r2SCAN run on hexagonal InGaO3 (P63/mmc) finished: theoretical band gap = 2.22 eV; vs measured: InGaO3 (β-Ga2O3 type, C2/m): band gap = 3.3 eV (approximate)